First-principles data

monoclinic hafnia (No. 14), strontium–copper complex (Sr$_{Hf}$–Cu$_{i}$), charge 0, spin 1/2, about C1 symmetry, nucleus: Cu with 4 O at 1.90 to 1.93 Å and 2 Hf at 2.55 Å, part of the defect and with the most spin | PBEsol on HSE06 geometries (remark: transition-metal guests' couplings missed their lab check; much of the isotropic part may be the PAW potential's error; the orbital term is left out, and may be large) | ⁶³Cu isotropic hyperfine constant: -239 MHz